First-principles data

Calculations on MnAs2Se2 [P-3m1] with DFT-HSE06 yield a total magnetic moment per atom of 0.66 μB/atom.
Calculations on Pd4Co5 [I4/mmm] (spin-polarized, FM) with DFT-PBEsol yield a lattice parameter along the a axis of 7.759 angstrom, a cell parameter along the c axis of 3.734 angstrom, a calculated density of 10.64 g cm⁻³ and a mean distance to the closest neighbouring atom of 2.466 angstrom.
With DFT-PBEsol, we obtain for Ca5Au2 [C2/c] (-1.2% uniaxial strain along [010]) a density of states N(E) averaged over approximately E_F ± 0.4 eV of 0.833 states/eV per atom, an energy difference ΔE with respect to the unstrained lattice of 0.406 meV/atom and an applied uniaxial stress (σ > 0 for tension) of -0.305 GPa.
Calculations on InGaAl3P5 [R3m] (+3.6% biaxial strain parallel to (0001)) with SCAN yield a directionally averaged hole effective mass (harmonic mean) of 0.320 m0, an energy difference ΔE with respect to the unstrained lattice of 31.19 meV/atom and a mean in-plane stress σ_∥ (positive = tensile) of 6.004 GPa.
With DFT-HSE06, we obtain for Na2AgAsS4 [I-4] a lattice parameter along the a axis of 7.109 angstrom, a cell parameter along the c axis of 7.431 angstrom, a calculated density of 3.157 g cm⁻³ and a mean distance to the closest neighbouring atom of 2.409 angstrom.
With rev-vdW-DF2, we obtain for VMo3Se7Te [P3m1] a calculated band-gap energy of 0.00 eV.
Calculations on SrPdCuAsSb [P4/nmm] with DFT-r2SCAN yield a calculated band-gap energy of 0.00 eV.
Calculations on C18H12Cl4 [P-1] with r2SCAN+D3(BJ) yield an average electron effective mass of 0.58 m0.
With HSE12s, we obtain for strontium zirconium selenide [Pnma] (-1% axial strain in the [001] direction) a calculated minimum direct band gap of 0.894 eV.
Calculations on Sc2AsBi [P4/mmm] with MS2 yield a formation energy from the elements of -1.01 eV/atom.
With r2SCAN+SOC, we obtain for Ta2AlC MAX phase (under an applied pressure of 10 GPa) a calculated band-gap energy of 0.00 eV. Experiment gives Ta2AlC (211 MAX phase, P63/mmc) at ambient pressure a band gap of 0 eV (a metal, no gap).
With SOGGA11, we obtain for BaGe2As2 [P4_2mc] (applied [001]–[100] shear of +4.5%) (remark: doubtful: the gap is so narrow that the bands may be crossed or inverted) a calculated band-gap energy of 0.10 eV.